rev-vdW-DF2 gives the band of the Si-N stretch of NH2 bonded to Si (mixed with the motion of the slab's own bonds; 3 modes per cell) at the reacting site before the step N-H* + Hf(NMe2)4 → N-Hf(NMe2)3* + HNMe2 on β-Si3N4(0001) (NH2: 6.0 nm⁻², NH: 6.0 nm⁻²) (1.5 nm² cell) a ⟨d⟩ of the stretching bonds of 1.741 angstrom.
rev-vdW-DF2 predicts that the band of the Mo-Cl stretch of Cl bonded to Mo (mixed with the motion of the slab's own bonds; one mode per cell) at the reacting site after the step Si-H* + MoO2Cl2 → Si-MoO2Cl* + HCl on Si(110) with a full monolayer of H in on-top sites (1.3 nm² cell) (remark: the product may have lower forms) has a ⟨d⟩ of the stretching bonds of 2.268 angstrom.
r²SCAN+rVV10 gives the band of the Hf-N stretch of N bonded to two C and Hf (mixed with the rock of CH3 bonded to N; the higher in wavenumber of 2 such; one mode per cell) at the reacting site before the step O-H* + O-Hf(C5H5)(NMe2)2* → (O)2Hf(C5H5)(NMe2)* + HNMe2 (earlier: HfCp(NMe2)3 binds at O-H and loses NMe2 as HNMe2) on amorphous SiO2 surface model (OH coverage = 4.1 nm⁻²) (1.5 nm² cell) (remark: one small patch, and a learned potential made the glass) a ⟨d⟩ of the stretching bonds of 2.006 angstrom, a bond-projected interatomic force constant in Cartesian coordinates of 19.8 eV/Å² and a contribution of the assigned motion to the band of 42 %.
r²SCAN+rVV10 gives the band of the antisymmetric C-H stretch of CH3 bonded to Si (the lower in wavenumber of 2 such; 2 modes per cell) at the reacting site after the step SiMe3(NMe2) → SiMe3* + NMe2* on bare α-Al2O3(0001) (1.4 nm² cell) (remark: the product may have lower forms) a ⟨d⟩ of the stretching bonds of 1.095 angstrom and a bond-projected interatomic force constant in Cartesian coordinates of 29.8 eV/Å².